Simulation summary

Task: estimate the AM05 result for Ga4PAs3 [R3m] (remark: doubtful: it includes the strain energy of another functional's geometry).
Answer: formation energy -0.3 eV per atom